## gaseous Al(iPr)Cl2, name: dichloro(isopropyl)aluminium
binary-encounter-Bethe (BEB) theory on Hartree-Fock orbitals with an ωB97M-V threshold results
remark: not checked against measurements
Maxwellian electron-impact ionization rate coefficient at T_e = 2 eV: 2.7e-16 m³/s
Maxwellian electron-impact ionization rate coefficient at T_e = 3 eV: 2.6e-15 m³/s
Maxwellian electron-impact ionization rate coefficient at T_e = 5 eV: 2e-14 m³/s
Maxwellian electron-impact ionization rate coefficient at T_e = 10 eV: 1.1e-13 m³/s

## gaseous CBr2, name: dibromomethylene
binary-encounter-Bethe (BEB) theory on Hartree-Fock orbitals with an ωB97M-V threshold results
remark: not checked against measurements
Maxwellian electron-impact ionization rate coefficient at T_e = 2 eV: 2.9e-16 m³/s
Maxwellian electron-impact ionization rate coefficient at T_e = 3 eV: 2.4e-15 m³/s
Maxwellian electron-impact ionization rate coefficient at T_e = 5 eV: 1.5e-14 m³/s
Maxwellian electron-impact ionization rate coefficient at T_e = 10 eV: 7.3e-14 m³/s

## gaseous GeCl3(NH2), name: aminotrichlorogermane
binary-encounter-Bethe (BEB) theory on Hartree-Fock orbitals with an ωB97M-V threshold results
remark: not checked against measurements
Maxwellian electron-impact ionization rate coefficient at T_e = 2 eV: 1.8e-16 m³/s
Maxwellian electron-impact ionization rate coefficient at T_e = 3 eV: 2e-15 m³/s
Maxwellian electron-impact ionization rate coefficient at T_e = 5 eV: 1.6e-14 m³/s
Maxwellian electron-impact ionization rate coefficient at T_e = 10 eV: 9.1e-14 m³/s

## gaseous BCl2(NCO), name: dichloro(isocyanato)borane
binary-encounter-Bethe (BEB) theory on Hartree-Fock orbitals with an ωB97M-V threshold results
remark: not checked against measurements
Maxwellian electron-impact ionization rate coefficient at T_e = 2 eV: 1.1e-16 m³/s
Maxwellian electron-impact ionization rate coefficient at T_e = 3 eV: 1.2e-15 m³/s
Maxwellian electron-impact ionization rate coefficient at T_e = 5 eV: 1e-14 m³/s
Maxwellian electron-impact ionization rate coefficient at T_e = 10 eV: 6.4e-14 m³/s

## gaseous Ti(OtBu)2, name: bis(tert-butoxo)titanium
binary-encounter-Bethe (BEB) theory on Hartree-Fock orbitals with an ωB97M-V threshold results
remark: not checked against measurements; Hartree-Fock's electronic state may differ from DFT's
Maxwellian electron-impact ionization rate coefficient at T_e = 2 eV: 8.8e-16 m³/s
Maxwellian electron-impact ionization rate coefficient at T_e = 3 eV: 5.4e-15 m³/s
Maxwellian electron-impact ionization rate coefficient at T_e = 5 eV: 3.3e-14 m³/s
Maxwellian electron-impact ionization rate coefficient at T_e = 10 eV: 1.8e-13 m³/s

## gaseous NbF5(OH2), name: aquapentafluoroniobium
binary-encounter-Bethe (BEB) theory on Hartree-Fock orbitals with an ωB97M-V threshold results
remark: not checked against measurements; its ionization threshold is unsure; Hartree-Fock's electronic state may differ from DFT's
Maxwellian electron-impact ionization rate coefficient at T_e = 2 eV: 1.2e-17 m³/s
Maxwellian electron-impact ionization rate coefficient at T_e = 3 eV: 2.5e-16 m³/s
Maxwellian electron-impact ionization rate coefficient at T_e = 5 eV: 3.6e-15 m³/s
Maxwellian electron-impact ionization rate coefficient at T_e = 10 eV: 3.4e-14 m³/s

## gaseous La(OH)2, name: dihydroxolanthanum
binary-encounter-Bethe (BEB) theory on Hartree-Fock orbitals with an ωB97M-V threshold results
remark: not checked against measurements; Hartree-Fock's electronic state may differ from DFT's
Maxwellian electron-impact ionization rate coefficient at T_e = 2 eV: 4.6e-15 m³/s
Maxwellian electron-impact ionization rate coefficient at T_e = 3 eV: 1.4e-14 m³/s
Maxwellian electron-impact ionization rate coefficient at T_e = 5 eV: 3.9e-14 m³/s
Maxwellian electron-impact ionization rate coefficient at T_e = 10 eV: 1.1e-13 m³/s

## gaseous 1,3-C4F6, name: hexafluoro-1,3-butadiene
binary-encounter-Bethe (BEB) theory on Hartree-Fock orbitals with an ωB97M-V threshold results
remark: not checked against measurements; its ionization threshold is unsure
Maxwellian electron-impact ionization rate coefficient at T_e = 2 eV: 1.1e-16 m³/s
Maxwellian electron-impact ionization rate coefficient at T_e = 3 eV: 9.3e-16 m³/s
Maxwellian electron-impact ionization rate coefficient at T_e = 5 eV: 6.8e-15 m³/s
Maxwellian electron-impact ionization rate coefficient at T_e = 10 eV: 4.6e-14 m³/s

## gaseous [InBr3]2, name: indium tribromide dimer
binary-encounter-Bethe (BEB) theory on Hartree-Fock orbitals with an ωB97M-V threshold results
remark: not checked against measurements
Maxwellian electron-impact ionization rate coefficient at T_e = 2 eV: 7.1e-16 m³/s
Maxwellian electron-impact ionization rate coefficient at T_e = 3 eV: 6.4e-15 m³/s
Maxwellian electron-impact ionization rate coefficient at T_e = 5 eV: 4.3e-14 m³/s
Maxwellian electron-impact ionization rate coefficient at T_e = 10 eV: 2.2e-13 m³/s

## gaseous Y(iPr-fmd)2, name: bis(N,N'-diisopropylformamidinato)yttrium
binary-encounter-Bethe (BEB) theory on Hartree-Fock orbitals with an ωB97M-V threshold results
remark: not checked against measurements; Hartree-Fock's electronic state may differ from DFT's
Maxwellian electron-impact ionization rate coefficient at T_e = 2 eV: 7.4e-15 m³/s
Maxwellian electron-impact ionization rate coefficient at T_e = 3 eV: 2.4e-14 m³/s
Maxwellian electron-impact ionization rate coefficient at T_e = 5 eV: 8.8e-14 m³/s
Maxwellian electron-impact ionization rate coefficient at T_e = 10 eV: 3.6e-13 m³/s

## gaseous SnHBr, name: bromohydridotin
binary-encounter-Bethe (BEB) theory on Hartree-Fock orbitals with an ωB97M-V threshold results
remark: not checked against measurements
Maxwellian electron-impact ionization rate coefficient at T_e = 2 eV: 5e-16 m³/s
Maxwellian electron-impact ionization rate coefficient at T_e = 3 eV: 3.5e-15 m³/s
Maxwellian electron-impact ionization rate coefficient at T_e = 5 eV: 1.9e-14 m³/s
Maxwellian electron-impact ionization rate coefficient at T_e = 10 eV: 8.3e-14 m³/s

## gaseous SiMeF2, name: difluoro(methyl)silicon
binary-encounter-Bethe (BEB) theory on Hartree-Fock orbitals with an ωB97M-V threshold results
remark: not checked against measurements
Maxwellian electron-impact ionization rate coefficient at T_e = 2 eV: 1.6e-16 m³/s
Maxwellian electron-impact ionization rate coefficient at T_e = 3 eV: 1.1e-15 m³/s
Maxwellian electron-impact ionization rate coefficient at T_e = 5 eV: 7e-15 m³/s
Maxwellian electron-impact ionization rate coefficient at T_e = 10 eV: 4e-14 m³/s